First-principles data

surface reaction IrCl(CO)3(ads) + Si(ads) → Ir(CO)3(ads) + SiCl(ads) on Ir(111) bearing 7.8 preadsorbed Si per nm², supercell area of 1.03 nm² by rev-vdW-DF2 (remark: this method missed its lab check on clean surfaces' barriers; a bond is so stretched that an adsorbate may be little more than its pieces; it may split as it lands; the barrier may be far too high, as the path may not begin at the reactant's lowest pose; only an estimate, as no saddle converged) → activation barrier from reactants adsorbed at infinite separation 0.82 eV